DFT results

With r²SCAN, we obtain for interstitial H next to substitutional S on the O site (H_i–S_O) in monoclinic hafnium oxide (q = +3, 3-fold coordinated O site, host O–Hf bond lengths 2.04–2.14 Å) (remark: such values missed their lab check) an O 1s EB(defective) − EB(pristine) in the initial-state picture for an atom 3.7 Å from the defect centre of 0.59 eV, an O 1s EB(defective) − EB(pristine) in the initial-state picture for an atom 3.8 Å from the defect centre of 0.61 eV, an O 1s EB(defective) − EB(pristine) in the initial-state picture for an atom 4.2 Å from the defect centre of 0.51 eV, an O 1s EB(defective) − EB(pristine) in the initial-state picture for an atom 4.4 Å from the defect centre of 0.45 eV and an O 1s EB(defective) − EB(pristine) in the initial-state picture for an atom 5.3 Å from the defect centre of 0.85 eV.
Calculations on an O atom (bonded to 1 Ga and 2 Zn; to 1 In, 1 Ga and 2 Zn without the defect; 3.14 Å from the defect) at interstitial H (charge -1; as a hydroxyl; nearest metals Ga at 2.3 Å, Zn at 2.5 Å, In at 2.6 Å, Ga at 3.1 Å and In at 3.1 Å) in amorphous In-Ga-Zn oxide (In:Ga:Zn = 2:3:1) with LAK on r2SCAN geometries (remark: such values missed their lab check; a learned potential made the glass; metals trap two of the electrons, and in HSE06 such forms are almost never as stable as charge +1; includes a lasting rearrangement of the glass; the sign means little, as η is near 1) yield an oxygen-17 quadrupolar coupling C_Q of 3.56 MHz.
Calculations on an In atom (bonded to 5 O; 3.84 Å from the defect) at an O vacancy (charge +2; the missing O was bonded to 2 Ga; nearest metals Ga at 1.6 Å, Ga at 2.7 Å, Zn at 2.8 Å, Ga at 3.1 Å and In at 3.5 Å) in amorphous 1:3:2 indium-gallium-zinc oxide with HSE06 on r2SCAN geometries (remark: such values missed their lab check, which had only other elements; a learned potential made the glass; includes a lasting rearrangement of the glass) yield an indium-115 quadrupolar coupling C_Q of -211 MHz.
Calculations on the reaction SiH3Cl* → SiH2Cl* + H* on Ni/Si-terminated NiSi(111) precovered with 7.8 Ni per nm² (1.16 nm² cell) with optB88-vdW//rev-vdW-DF2 (remark: the same calculation in rev-vdW-DF2 missed its lab check on clean surfaces' barriers; an adsorbed state may be short-lived; the saddle is mainly another motion than the bond's breaking) yield an activation barrier for the back reaction starting from separately adsorbed products of 0.97 eV.
Calculations on an O vacancy at the 180° domain boundary on the (010) plane in polar Pca2₁ Hf0.5Zr0.5O2 (with the tetragonal pattern kept and the polar layers in register, cations ordered in planes that alternate along c, at -2% biaxial strain across the polar axis, charge 0, defect at (0.25, 0.75, 0.25) of the non-polar parent's cell, 3-fold O site, one defect per 53 Å² of wall, wall moving with oxygen staying in its cation tetrahedron) with LDA on r2SCAN+rVV10 geometries (remark: not checked against measurements; may be far too low, as this method favours a form midway through the step) yield a barrier to the wall stepping through the defect in the more favorable direction of 0.199 eV, a harder-direction activation barrier for a domain-wall step across the defect of 0.211 eV and a ΔE‡ for motion of the undefected domain wall, same area of wall of 0.204 eV.
Calculations on substitutional B on the Sc site (B_Sc) in ScAl7N8 [No. 8] (chemically ordered alloy) with r²SCAN yield a B dopant offset from the lattice site at q = +1 of 0.44 Å.
Calculations on interstitial C next to a substitutional N impurity (C_i–N_Si) in silicon-I (overall spin moment 1 μB when the defect charge is 0, 0 μB when it is -1) with DD-r2SCAN (remark: such values missed their lab check) yield a structural relaxation energy of the q = 0 state from the atomic positions of the q = -1 state of 0.17 eV, a Huang–Rhys factor S for relaxation in charge state 0 from the geometry of charge state -1 of 5.7, an effective vibrational quantum ħΩ at charge 0 along the generalized coordinate Q between charge states 0 and -1 of 30 meV, a structural relaxation energy of the q = -1 state from the atomic positions of the q = 0 state of 0.15 eV, a Huang–Rhys factor S for relaxation in charge state -1 from the geometry of charge state 0 of 4.8 and an effective vibrational quantum ħΩ at charge -1 along the generalized coordinate Q between charge states 0 and -1 of 32 meV.
Calculations on a surface Si atom (bonded to 4 Ti and 2 Si, and to Si of the adsorbate; level with the adsorbate-free surface's top heavy atom; one of 2 alike) beside intact adsorbed SiCl2 on clean (001)-oriented C54 TiSi2 surface (at a coverage of 0.64/nm²) with PBEsol ΔSCF on r2SCAN+rVV10 geometries (remark: its lab check passed, but had no case like this; the thin slab distorts; the surface is metastable, as it has a lower form; at best metastable, as a reacted form is lower) yield a Si 2p3/2 core-level binding energy (CLBE, Fermi-level reference, aligned to one measured peak) of 99.33 eV and a XPS chemical shift of Si 2p3/2 from the substrate component of 0.17 eV.